- InSn4Sb (space group R-3m, rhombohedral): r2SCAN (remark: on (0001)) r2SCAN-calculated potential of zero charge (PZC) 0.18 V, double-layer capacitance (r2SCAN) 13.5 μF/cm²